First-principles data

Si (silicon) (No. 227), Zn substituting for Si at the Lomer dislocation, Burgers vector 1/2⟨110⟩, line along ⟨110⟩, glide plane (001), core structure: 5/7 ring, one defect per 15.4 Å of line; DFT-r2SCAN (remark: the crystal between the cell's cores is strongly sheared); distance from Zn to its nearest atom (at the core, charge -2): 2.42 Å; Löwdin charge of Zn (at the core, charge -2): 1.22 e; distance of its best site from the core's centre (charge -2): 3.0 Å; excess Voronoi volume of its best site in the clean core (charge -2): 20.7 %